First-principles data

the aqueous cleavage of the Si-O bond of SiF3-OSiH3 (a cluster model of SiO2) by NH2OH (by its O), 3 further explicit waters, etchant at 1 mol/L, an alternative to the lowest path found, associative path by PBE0-D3(BJ)/SMD//B3LYP-D4 (remark: this method missed its lab check) => Gibbs energy barrier at 25 °C (largest rise from the reactants or any minimum reached first) 52.0 kJ/mol
Si-O bond breaking by F⁻(aq) in SiO2 modeled as a SiF3-OSiH3 cluster, 3 further explicit waters, etchant at 1 mol/L, an alternative to the lowest path found, associative path by ωB97M-V/SMD//B3LYP-D4 (remark: this method missed its lab check; rough, as a constrained structure stands in for a saddle) => Gibbs energy barrier at 25 °C (largest rise from the reactants or any minimum reached first) 39.6 kJ/mol
the aqueous cleavage of the Ta-O bond of TaO(OH)2-OTaO(OH)2 (a cluster model of Ta2O5) by HF, no further explicit waters, etchant at 1 mol/L, a path on which the metal first binds the new group by ωB97M-V/C-PCM//B3LYP-D4 (remark: this method missed its lab check; the metal has fewer neighbors than in many solids, so may react far more easily than its film; the metal may hold too few waters; ωB97M-V's barriers on metals are below measured ones; forms with a further bridge, which can be much lower, were left out) => Gibbs energy barrier at 25 °C (largest rise from the reactants or any minimum reached first) 87.0 kJ/mol, log10 of the Eyring rate per bond in s⁻¹ (25 °C, 1 mol/L of etchant) -2.5
Si-O bond scission in Si(CH3)(OH)2-OSi(OH)3 (low-k SiCOH cluster model) by aqueous HF2⁻ in the presence of NH4⁺, 3 further explicit waters, etchant at 1 mol/L, its parts already together, an alternative to the lowest path found, associative path by PBE0-D3(BJ)/SMD//B3LYP-D4 (remark: this method missed its lab check) => Gibbs energy barrier at 25 °C (largest rise from the reactants or any minimum reached first) 63.9 kJ/mol
HF2⁻ attack on a SiF3-OSiH3 cluster representing SiO2 with Si–O bond rupture in aqueous medium, 3 further explicit waters, etchant at 1 mol/L, an alternative to the lowest path found, associative path by PBE0-D3(BJ)/SMD//B3LYP-D4 (remark: this method missed its lab check) => Gibbs energy barrier at 25 °C (largest rise from the reactants or any minimum reached first) 25.5 kJ/mol
cleavage of the Zn–O bond of the Zn(OH)(H2O)2–OZn(OH)(H2O)2 cluster by HBr in aqueous solution (model of In, Ga, Zn or Sn oxide, e.g. IGZO or ITO), 3 further explicit waters, etchant at 1 mol/L, its parts already together, a path on which the metal first binds the new group by PBE0-D3(BJ)/SMD//B3LYP-D4 (remark: this method missed its lab check; the metal has fewer neighbors than in many solids, so may react far more easily than its film; the metal may hold too few waters; ωB97M-V's barriers on metals are below measured ones; forms with a further bridge, which can be much lower, were left out) => Gibbs energy barrier at 25 °C (largest rise from the reactants or any minimum reached first) 32.0 kJ/mol, log10 of the Eyring rate per bond in s⁻¹ (25 °C, 1 mol/L of preassociated etchant) 7.2
aqueous cleavage of the Sn-O bond of Sn(OH)3-OSn(OH)2CH3 (a cluster model of a tin-oxo resist) by HF2⁻, 3 further explicit waters, etchant at 1 mol/L, a path on which the metal first binds the new group by r2SCAN-D4/SMD//B3LYP-D4 (remark: this method missed its lab check; the metal has fewer neighbors than in many solids, so may react far more easily than its film; the metal may hold too few waters; ωB97M-V's barriers on metals are below measured ones; forms with a further bridge, which can be much lower, were left out) => Gibbs energy barrier at 25 °C (largest rise from the reactants or any minimum reached first) 43.8 kJ/mol, log10 of the Eyring rate per bond in s⁻¹ (25 °C, 1 mol/L of etchant) 5.1
HF2⁻ attack on an InCl2(H2O)-OIn(OH)2(H2O) cluster representing In2O3 with In–O bond rupture in aqueous medium, 3 further explicit waters, etchant at 1 mol/L, a path on which the metal first binds the new group by PBE0-D3(BJ)/SMD//B3LYP-D4 (remark: this method missed its lab check; the metal has fewer neighbors than in many solids, so may react far more easily than its film; the metal may hold too few waters; ωB97M-V's barriers on metals are below measured ones; forms with a further bridge, which can be much lower, were left out) => Gibbs energy barrier at 25 °C (largest rise from the reactants or any minimum reached first) 43.9 kJ/mol, log10 of the Eyring rate per bond in s⁻¹ (25 °C, 1 mol/L of etchant) 5.1
silicon nitride wet-etch step in which aqueous H3O⁺ breaks the Si-N bond of the model cluster Si(NH2)3-NH2 by acid hydrolysis, 6 further explicit waters, etchant at 1 mol/L, associative path by PBE0-D3(BJ)/SMD//B3LYP-D4 (remark: this method missed its lab check; ωB97M-V's Si-N barriers are far below those from measured etch rates) => Gibbs energy barrier at 25 °C (largest rise from the reactants or any minimum reached first, even off the path) 40.1 kJ/mol, log10 of the Eyring rate per bond in s⁻¹ (25 °C, 1 mol/L of etchant) 5.8
the aqueous cleavage of the Si-C bond of Si(OH)3-C6H5 (a cluster model of a low-k film, as made or after a plasma) by F⁻, 3 further explicit waters, etchant at 1 mol/L, associative path by ωB97M-V/C-PCM//B3LYP-D4 (remark: this method missed its lab check) => Gibbs energy barrier at 25 °C (largest rise from the reactants or any minimum reached first) 127.8 kJ/mol, log10 of the Eyring rate per bond in s⁻¹ (25 °C, 1 mol/L of etchant) -9.6
OH⁻ attack on the Ge-Ge bond of Ge(OGeH3)2(GeH3)-GeH3 in aqueous solution (cluster model of native-oxide-covered germanium), 3 further explicit waters, etchant at 1 mol/L, associative path by LC-ωPBE-D3(BJ)/SMD//B3LYP-D4 (remark: this method missed its lab check; ωB97M-V's barriers for Ge and SiGe are far above those from measured etch rates) => Gibbs energy barrier at 25 °C (largest rise from the reactants or any minimum reached first) 81.9 kJ/mol, log10 of the Eyring rate per bond in s⁻¹ (25 °C, 1 mol/L of etchant) -1.6
aqueous-phase oxidation of the Si-Si bond of SiH3-SiH3 (Si cluster model) by H2O2, 1 further explicit water, etchant at 1 mol/L, one-step oxidation by ωB97M-V/SMD//B3LYP-D4 (remark: this method missed its lab check) => Gibbs energy barrier at 25 °C (largest rise from the reactants or any minimum reached first) 135.2 kJ/mol, log10 of the Eyring rate per bond in s⁻¹ (25 °C, 1 mol/L of etchant) -10.9, log10 of the second-order Eyring rate constant per bond in L mol⁻¹ s⁻¹ (25 °C, dilute limit) -10.9
the aqueous oxidation of the Si-Si bond of Si(OH)F-Si on an edge of a ten-atom cage cut from silicon and capped with H, as on a (100) face (a cluster model of silicon) by H2O2 with F⁻, 3 further explicit waters, etchant at 1 mol/L, its parts already together, multistep oxidation by ωB97M-V/SMD//B3LYP-D4 (remark: this method missed its lab check) => Gibbs energy barrier at 25 °C (largest rise from the reactants or any minimum reached first) 39.6 kJ/mol, log10 of the Eyring rate per bond in s⁻¹ (25 °C, 1 mol/L of preassociated etchant) 5.9
Si–H bond of SiH(GeH3)2–H, a SiGe cluster model, cleaved by HF2⁻ with NH4⁺ in water, 3 further explicit waters, etchant at 1 mol/L, its parts already together, associative path by ωB97M-V/C-PCM//B3LYP-D4 (remark: this method missed its lab check) => Gibbs energy barrier at 25 °C (largest rise from the reactants or any minimum reached first) 90.6 kJ/mol, log10 of the Eyring rate per bond in s⁻¹ (25 °C, 1 mol/L of preassociated etchant) -3.1
aqueous cleavage of the Si-C bond of SiH-CH2 at a corner of the cage Si4(CH2)6, whose other corners bear H (a cluster model of SiC) by water, 3 further explicit waters, in pure water, associative path by r2SCAN-D4/SMD//B3LYP-D4 (remark: this method missed its lab check) => Gibbs energy barrier at 25 °C (largest rise from the reactants or any minimum reached first) 208.7 kJ/mol, log10 of the Eyring rate per bond in s⁻¹ (25 °C, in pure water) -23.8
HF attack on the Si-O bond of Si(C(CH3)3)(OH)2-OSiH3 in water (cluster model of a low-k dielectric or a silane monolayer), 3 further explicit waters, etchant at 1 mol/L, associative path by ωB97M-V/C-PCM//B3LYP-D4 (remark: this method missed its lab check) => Gibbs energy barrier at 25 °C (largest rise from the reactants or any minimum reached first) 85.7 kJ/mol, log10 of the Eyring rate per bond in s⁻¹ (25 °C, 1 mol/L of etchant) -2.2
the aqueous cleavage of the Hf-N bond of Hf(OH)3-NHHf(OH)3 (a cluster model of the oxidised surface of a nitride of Hf) by acid hydrolysis with H3O⁺, 3 further explicit waters, etchant at 1 mol/L, hydrolysis by ωB97M-V/C-PCM//B3LYP-D4 (remark: this method missed its lab check; the vibrations don't confirm a saddle; the metal has fewer neighbors than in many solids, so may react far more easily than its film; the metal may hold too few waters; ωB97M-V's barriers on metals are below measured ones; forms with a further bridge, which can be much lower, were left out) => Gibbs energy barrier at 25 °C (largest rise from the reactants or any minimum reached first) 69.2 kJ/mol, log10 of the Eyring rate per bond in s⁻¹ (25 °C, 1 mol/L of etchant) 0.7
the aqueous cleavage of the Ga-O bond of Ga(OH)2(H2O)-OGa(OH)2(H2O) (a cluster model of Ga2O3) by H2SO4, 3 further explicit waters, etchant at 1 mol/L, its parts already together, an alternative to the lowest path found, a path on which the metal first binds the new group by PBE0-D3(BJ)/SMD//B3LYP-D4 (remark: this method missed its lab check; the metal has fewer neighbors than in many solids, so may react far more easily than its film; the metal may hold too few waters; ωB97M-V's barriers on metals are below measured ones; forms with a further bridge, which can be much lower, were left out) => Gibbs energy barrier at 25 °C (largest rise from the reactants or any minimum reached first) 49.5 kJ/mol
the aqueous cleavage of the Si-C bond of Si(OSiH3)2(OH)-CH3 (a cluster model of a low-k organosilicate) by F⁻ with NH4⁺, 3 further explicit waters, etchant at 1 mol/L, its parts already together, direct path with no adduct by LC-ωPBE-D3(BJ)/SMD//B3LYP-D4 (remark: this method missed its lab check) => Gibbs energy barrier at 25 °C (largest rise from the reactants or any minimum reached first) 185.3 kJ/mol, log10 of the Eyring rate per bond in s⁻¹ (25 °C, 1 mol/L of preassociated etchant) -19.7
aqueous cleavage of the Si-C bond of Si(OH)2-CH2 in the ring Si(OH)2CH2(SiH2CH2) (a cluster model of SiC or SiCO) by acid hydrolysis with H3O⁺, 3 further explicit waters, etchant at 1 mol/L, direct path with no adduct by PBE0-D3(BJ)/SMD//B3LYP-D4 (remark: this method missed its lab check; probably too high, as the hydronium must stay beside the bond) => Gibbs energy barrier at 25 °C (largest rise from the reactants or any minimum reached first) 107.2 kJ/mol, log10 of the Eyring rate per bond in s⁻¹ (25 °C, 1 mol/L of etchant) -6.0
H3PO4-mediated Si–N bond cleavage in the Si(OH)3-NHSiH3 cluster model of SiN_x in water, no further explicit waters, etchant at 1 mol/L, associative path by ωB97M-V/C-PCM//B3LYP-D4 (remark: this method missed its lab check; ωB97M-V's Si-N barriers are far below those from measured etch rates) => Gibbs energy barrier at 25 °C (largest rise from the reactants or any minimum reached first) 34.6 kJ/mol, log10 of the Eyring rate per bond in s⁻¹ (25 °C, 1 mol/L of etchant) 6.7
aqueous cleavage of the Si-N bond of SiCl(OH)2-NHSiH3 (a cluster model of nitride with leftover Cl) by F⁻ with NH4⁺, 3 further explicit waters, etchant at 1 mol/L, its parts already together, associative path by LC-ωPBE-D3(BJ)/SMD//B3LYP-D4 (remark: this method missed its lab check; ωB97M-V's Si-N barriers are far below those from measured etch rates) => Gibbs energy barrier at 25 °C (largest rise from the reactants or any minimum reached first) 58.5 kJ/mol, log10 of the Eyring rate per bond in s⁻¹ (25 °C, 1 mol/L of preassociated etchant) 2.5
scission of the Si-N bond of SiF3-NHSiH3 (a Si3N4 model cluster) by OH⁻ in aqueous solution, 2 further explicit waters, etchant at 1 mol/L, an alternative to the lowest path found, associative path by LC-ωPBE-D3(BJ)/SMD//B3LYP-D4 (remark: this method missed its lab check; ωB97M-V's Si-N barriers are far below those from measured etch rates) => Gibbs energy barrier at 25 °C (largest rise from the reactants or any minimum reached first) 63.9 kJ/mol
cleavage of the Si–Si bond in the Si cluster model Si(SiH3)F2-SiH3 by aqueous HF2⁻, 1 further explicit water, etchant at 1 mol/L, an alternative to the lowest path found, associative path by PBE0-D3(BJ)/SMD//B3LYP-D4 (remark: this method missed its lab check; rough, as a constrained structure stands in for a saddle; with so few waters the barrier may be far off) => Gibbs energy barrier at 25 °C (largest rise from the reactants or any minimum reached first) 62.0 kJ/mol